Calculated properties

Compound  Symmetry  Theory  Calculated bandgap [eV]
tetragonal Li$_8$Mg$_4$Hg$_3$ZnP$_8$  #115  DFT (r2SCAN)  1.31